Computed values

Q: What does r2SCAN give for Be$_{2}$Si$_{2}$N$_{3}$Sb (C2, #5) (remark: doubtful)?
A: The average electron effective mass is 0.69 m_e.

Task: estimate the r2SCAN result for Na2POF5 (Imm2).
Answer: average electron effective mass 0.61 m_e